Within r2SCAN, HfPtAl (P-62c) (r2SCAN structure) is found to have a resistivity–mean free path product for transport along a, constant-λ approximation of 50.7 ×10⁻¹⁶ Ω m², a product of bulk resistivity and electron mean free path for current along c, with constant mean free path of 15.1 ×10⁻¹⁶ Ω m² and a ρλ (constant λ, from direction-averaged σ) of 28.4 ×10⁻¹⁶ Ω m².
Within rev-vdW-DF2, the reaction Co(cyclo[CCHCHCHCH])* → Co* + cyclo[CCHCHCHCH]* on Co/Si-terminated CoSi(100) precovered with 15.4 Si per nm² (1.17 nm² cell) (remark: this method missed its lab check on clean surfaces' barriers; the surface itself rearranges; the barrier may be too high, as the path starts above the reactants' lowest state; the saddle has no imaginary mode on a rigid slab) is found to have an E_a from the adsorbed reactant of 1.84 eV.
Within r2SCAN, a Zn atom (bonded to 4 O; 3.52 Å from the defect) at an O vacancy holding one H (charge +1; as H on metal; the missing O was bonded to 4 Zn; nearest metals Zn at 1.8 Å, Zn at 1.8 Å, Zn at 2.4 Å, Zn at 2.9 Å and Zn at 3.1 Å) in amorphous In-Zn oxide (In:Zn = 1:5) (remark: not checked against measurements; a learned potential made the glass; without the cell's charged background, about 0.2 eV higher per unit of positive charge; with the core hole its sign may differ) is found to have a Zn 1s XPS binding energy shift (initial-state approximation) referenced to the mean of all Zn sites in the defect-free film of 0.12 eV and an initial-state chemical shift of the Zn 1s XPS binding energy from the same atom's defect-free value of -0.29 eV.
Within CCSD(T)//ωB97X-D3(BJ), gaseous c-C6H12 (name: cyclohexane) is found to have a VIE of 10.70 eV and an IP_ad of 9.86 eV.
Within PBEsol (partly with r²SCAN force constants) + T-matrix and Boltzmann transport, nitrogen-site fluorine (F_N) in boron nitride (F4̄3m, no. 216) (charge state q = 0) (remark: the same calculation in r2SCAN missed its lab check; from a small supercell, whose images affect the defect strongly; rough, as a distortion around the defect is nearly unstable) is found to have a threshold defect concentration (10% decrease in lattice thermal conductivity κ_lat, 300 K) of 5e+18 per cm³ and a threshold defect concentration (50% decrease in lattice thermal conductivity κ_lat, 300 K) of 7.6e+19 per cm³.
Within LAK on r²SCAN geometries, a Ga atom (neighbours O at 1.84, 1.86 and 1.90 Å; nearest metal Ga at 2.91 Å; 1.82 Å from the defect) with the most spin in its sphere at an O vacancy (charge +1; the missing O was bonded to 3 Ga; nearest metals Ga at 1.8 Å, Ga at 1.8 Å, Ga at 2.0 Å, Ga at 3.3 Å and Ga at 3.5 Å) in indium gallium oxide (amorphous, 1 In per 5 Ga) (remark: not checked against measurements; a learned potential made the glass; the isotropic part lacks core polarization; this form is never the stable one in HSE06) is found to have an a_iso for ⁶⁹Ga of 2263 MHz, a smallest-magnitude principal component of the ⁶⁹Ga HFC tensor of 2186 MHz, an intermediate-magnitude principal component of the gallium-69 hyperfine interaction of 2190 MHz and a ⁶⁹Ga HFC tensor principal value of greatest magnitude of 2414 MHz.
a pair of neutral Ca and Br atoms in vacuum (collision treated classically, repulsive wall only, lowest state found, as a function of relative translational energy) was studied in scalar-relativistic ωB97M-V (remark: not checked against measurements), where its cross section for momentum transfer at an energy of 100 eV equals 4.26 Å², its cross section for momentum transfer at an energy of 300 eV equals 2.47 Å², its cross section for momentum transfer at an energy of 1000 eV equals 1.19 Å² and its cross section for momentum transfer at an energy of 3000 eV equals 0.578 Å².
the gas-phase dissociative electron attachment e⁻ + SnCl4(SMe2) → SnCl4⁻ + Me2S was studied in r²SCAN-D4//ωB97X-D3(BJ) (remark: not checked against measurements), where its thermodynamic threshold energy at 0 K equals -2.03 eV.
Within HISS, an interstitial H atom near the interface of Al₂O₃ with Al₀.₂₅Ga₀.₇₅N(0001) (a-Al₂O₃/Al₀.₂₅Ga₀.₇₅N(0001) (Ga face) interface 1, 3.8 Å into the a-Al₂O₃, 1 O bonded at q = +1, 2 Al bonded at q = -1) (remark: one site in one model; a metastable level in HSE06; the same calculation in HSE06 missed its lab check) is found to have an E_t − E_v (0/-1), Al₀.₂₅Ga₀.₇₅N of 1.71 eV.
volume diffusion of Si in BCC Mo was studied in PBEsol (remark: the same calculation in r2SCAN missed its lab check), where its activation energy for migration of the Si–vacancy pair on Mo sites equals 1.24 eV.
rock salt Al0.75Sc0.25N with Hf on 12.5% of the cation sites and compensating vacancies on 4.17% of the cation sites (stress-free, one quasi-random Al28Sc12Hf6N48 cell) was studied in r²SCAN+rVV10, where its effective coordination number around Al equals 5.7, its mean bond length around Al equals 2.066 Å, its effective coordination number around Sc equals 5.8, its mean bond length around Sc equals 2.176 Å, its effective coordination number around Hf equals 5.8 and its mean bond length around Hf equals 2.154 Å.
the Lu-rich antiphase boundary on (1 0 1) with displacement vector 1/2[1 -1 0] in L12 Al3Lu was studied in r²SCAN + Landauer transport (remark: this method missed its lab check on pure metals' clean boundaries), where its AR equals 1.39 fΩ m², its mean electron reflection probability equals 44.3 % and its Landauer conductance per unit area equals 0.3175 ×10¹⁵ S/m².
a layer of SiH₃ adsorbed on the nickel/silicon-terminated (010) face of NiSi (indexed with b < a < c) (A = 1.16 nm²) was studied in r²SCAN+rVV10//rev-vdW-DF2 (remark: not checked against measurements), where its E_f per adsorbate at 3.5 nm⁻² (average, referenced to SiH₄(g) and H₂(g)) equals -1.06 eV, its E_f per adsorbate at 4.3 nm⁻² (average, referenced to SiH₄(g) and H₂(g)) equals -1.06 eV, its E_f per adsorbate at 5.2 nm⁻² (average, referenced to SiH₄(g) and H₂(g)) equals -1.03 eV and its E_f per adsorbate at 6.9 nm⁻² (average, referenced to SiH₄(g) and H₂(g)) equals -0.87 eV.
the dissociative attachment process e + TaCl₂Br₂ → Br⁻ + TaCl₂Br in the gas phase was studied in PBE0-D3(BJ)//ωB97X-D3(BJ) (remark: not checked against measurements; a ground state's spin is unsure), where its thermodynamic threshold energy at 0 K equals 0.56 eV.
Within LC-ωPBE-D3(BJ)/SMD//B3LYP-D4 with no outer waters, the conversion of [Hf(HO₂)(OH)₃(H₂O)₂] to [Hf(HO₂)₂(OH)₂(H₂O)₂] in water with uptake of H₂O₂ and release of H₂O (ligand, in any protonation state: peroxide) (remark: not checked against measurements, and ωB97M-V/SMD's mean absolute error on binding constants is 8.1 log units) is found to have a logarithmic equilibrium constant log K at 25 °C of -1.0.
monoclinic (P21/c) HfO2 with Gd on 12.5% of the cation sites and compensating vacancies on 3.12% of the O sites (stress-free, one quasi-random Hf28Gd4O62 cell) was studied in r²SCAN+rVV10, where its average dynamical charge of Gd, Born (transverse) equals 3.96 e, its average dynamical charge of Hf, Born (transverse) equals 5.08 e and its average dynamical charge of O, Born (transverse) equals -2.55 e.
Within r²SCAN+rVV10, one H2O molecule in low-density non-crystalline SiO₂ (lowest-energy interstitial site of one cell, centre 2.45 Å from the nearest pristine host atom, shortest contact with the host H···O 2.06 Å) (remark: not checked against measurements; the glass is a bond-switching model) is found to have a solution energy (relative to the free gas, negative if bound) of -0.56 eV and a change in zero-point energy on dissolution of 0.13 eV.
A Ga atom (bonded to 4 O; 3.34 Å from the defect) at an O vacancy (charge +2; the missing O was bonded to 2 In and 1 Ga; nearest metals In at 2.1 Å, Ga at 2.5 Å, In at 2.6 Å, In at 3.2 Å and In at 3.3 Å) in indium gallium oxide (amorphous, 1 In per 1 Ga) was studied in r2SCAN (remark: not checked against measurements; a learned potential made the glass; includes a lasting rearrangement of the glass; without the cell's charged background, about 0.2 eV higher per unit of positive charge; with the core hole its sign may differ), where its Ga 1s XPS binding energy shift (initial-state approximation) referenced to the mean of all Ga sites in the defect-free film equals 0.44 eV and its initial-state chemical shift of the Ga 1s XPS binding energy from the same atom's defect-free value equals 0.42 eV.
CoCp2 adsorbed on bare Co(0001) (molecular adsorption, coverage 1.19 nm⁻²) was studied in r²SCAN+rVV10 (remark: this method missed its lab check; partly dissociated, with a bond stretched by over 18%; at best metastable, as a reacted form is lower in r2SCAN+rVV10), where its E_ad (negative values indicate attraction to the surface) equals -1.93 eV.
Within PBE0-D3(BJ)//ωB97X-D3(BJ), gaseous RhHCl (name: chlorohydridorhodium) (remark: not checked against measurements; not a one-electron transition, so may not be a spectrum's first strong band) is found to have a vertical photodetachment energy of the anion of 2.97 eV.
wurtzite AlN co-doped with Zn (16.7% of cation sites) and Si (16.7% of cation sites) ((0001) film, ε_xx = ε_yy = -3%, single SQS cell (Al₃₂Zn₈Si₈N₄₈)) was studied in PBEsol (remark: not checked against measurements), where its lattice parameter a equals 3.012 Å and its lattice constant c equals 5.091 Å.
An O atom (bonded to 2 In and 2 Ga; 3.09 Å from the defect) at an O vacancy holding one H (charge +1; as H on metal; the missing O was bonded to 3 In and 1 Ga; nearest metals Ga at 1.7 Å, In at 2.2 Å, In at 2.5 Å, Ga at 3.3 Å and In at 3.4 Å) in amorphous In-Ga oxide (In:Ga = 3:1) was studied in r2SCAN (remark: not checked against measurements; a learned potential made the glass; without the cell's charged background, about 0.2 eV higher per unit of positive charge; with the core hole its sign may differ), where its O 1s XPS binding energy shift (initial-state approximation) referenced to the mean of all O sites in the defect-free film equals 0.75 eV and its initial-state chemical shift of the O 1s XPS binding energy from the same atom's defect-free value equals 0.03 eV.
Substitutional tin next to an interstitial hydrogen atom (Sn_Si–Hᵢ) in diamond cubic silicon (Fd3̄m, no. 227) (charge 0, spin 1/2, about C3v symmetry, nucleus: Si with 3 Si at 2.34 to 2.35 Å and 1 Sn at 2.55 Å, 2.55 Å from the atom with the most spin, mean of 3 alike) was studied in r²SCAN on HSE06 geometries (remark: this charge is never the stable one; sensitive to the k-mesh; the isotropic part lacks core polarization), where its isotropic part of the ²⁹Si hyperfine tensor equals -6.05 MHz and its ²⁹Si anisotropic hyperfine parameter b (with A∥ = a + 2b) equals -3.73 MHz.
Carbon-site lead (Pb_C) in 4H-silicon carbide (P6₃mc, no. 186) (substitutional site 2b, coordination number 4 with Si ligands, mean bond length at the site 1.88 Å) was studied in r²SCAN with HSE06 band edges (remark: spin-orbit coupling matters here, and is left out; an unsure finite-size correction; the host's gap may be too narrow), where its ε(+3/+2) − E_v equals 0.44 eV and its E_c − ε(+3/+2) equals 2.70 eV.
Within HSE06, a tin-site vacancy (V_Sn) in tetragonal rutile tin dioxide (charge -3, spin 1/2, about C1 symmetry, nucleus: Sn with 6 O at 2.06 to 2.07 Å, 3.56 Å from the atom with the most spin) (remark: the isotropic part lacks core polarization) is found to have an a_iso(¹¹⁹Sn) of 23.5 MHz and a ¹¹⁹Sn dipolar hyperfine coupling T (A∥ = a_iso + 2T) of -0.87 MHz.
Within r2SCAN, rock salt Ga0.75Sc0.25N with Gd on 4.17% of the cation sites (stress-free, one quasi-random Ga34Sc12Gd2N48 cell) (remark: the same calculation in HSE06 missed its lab check; 4f levels left out) is found to have a calculated energy band gap (counting any defect levels) of 1.71 eV.
the coincidence interface of tetragonal MoSi2(110) with N-terminated TiN(111) (matched at 4:9 surface cells, rotated by 0.1°, TiN strained by 0.9% and 0.6%) was studied in r2SCAN (remark: an idealized interface; a lower structure may exist), where its closest Mo-N contact distance between the two sides of the interface equals 2.11 Å, its closest Mo-Ti contact distance between the two sides of the interface equals 2.66 Å, its closest Si-N contact distance between the two sides of the interface equals 1.81 Å and its closest Si-Ti contact distance between the two sides of the interface equals 2.41 Å.
Within HISS + transition-state theory with a kT/h prefactor, an ordinary Si-O bond in the near-interface region of a-SiO₂ on a-InGaZnO₄, model 2 (2.1 Å into the amorphous SiO2 from interface 1, total charge 0, reaction: Si-O + H2 → Si-H + H-O) (remark: one path at one site in one model; may include a change elsewhere in the stack; not checked against measurements) is found to have a log10 of the backward rate constant in s⁻¹, including ZPE correction, at 125 °C of 2.8 and a log10 of the backward rate constant in s⁻¹, including ZPE correction, at 400 °C of 7.1.
Within B2GP-PLYP-D3(BJ)//ωB97X-D3(BJ), the gas-phase ion-pair process e⁻ + Hf(CF₃)Cl₃ → HfCl₃⁺ + CF₃⁻ + e⁻ (remark: not checked against measurements) is found to have a thermodynamic threshold energy at 0 K of 9.24 eV.
the reaction Al(CH2CHCH2)Cl2* → AlCl2* + CH2CHCH2* on Al/Ni-terminated NiAl(110) was studied in RPBE//rev-vdW-DF2 (remark: this method puts whole depositions too far uphill), where its Δ_rE for separately adsorbed species equals 0.16 eV.
SiGe (F-43m) with Ga on 3.7% of the Si sites (8.7×10²⁰ cm⁻³) (ordered alloy, periodic array of neutral dopants, at the undoped r2SCAN lattice, no spin-orbit coupling) was studied in r2SCAN (remark: not checked against measurements), where its shift of the valence band maximum on doping, referenced to the host atomic cores equals 0.146 eV, its remaining spectral weight at the top of the valence band equals 93 %, its Ga contribution to the valence band maximum equals 5.0 %, its host-core-aligned shift of the conduction band minimum (CBM) with doping equals 0.066 eV, its spectral weight retained by the conduction band edge equals 98 % and its Ga character of the CBM equals 1.3 %.
Within PBEsol on r²SCAN+rVV10 geometries, polar orthorhombic Pca2₁ ZrO₂ with La on an Zr site paired with a vacant O site at the 180° domain wall on (010) (X_2^- mode changes sign across the DW, polar layers unshifted (locally Pbca), q = +1, pair at (0, 0, 0) and (-0.25, -0.25, -0.25) in the nonpolar reference cell, O_3c site, 1 pair/54 Å² of DW, DW motion by O shifts across the cation plane) (remark: not checked against measurements; the defect changes its form as the wall passes; a layer can be half reversed, so the wall's places are only nominal; uncorrected for its images' field, which can attract the wall) is found to have a domain-wall step barrier through the defect, easier direction of 0.641 eV, a harder-direction activation barrier for a domain-wall step across the defect of 1.739 eV, an overall energy barrier for the domain wall to pass the defect, easier direction of 0.753 eV and an overall energy barrier for the domain wall to pass the defect, harder direction of 1.816 eV.